Calculated properties

[HSE] monoclinic Ca2 N3 Re1 in C2/c: bandgap calculated with spin–orbit coupling (SOC) = 0.00 eV
[r²SCAN] tetragonal Ni2 Pt1 Ti2 in P4/mbm: reflectivity at 450 nm = 56 %, reflectivity at 550 nm = 52 %, reflectivity at 633 nm = 48 %, reflectivity at 650 nm = 49 %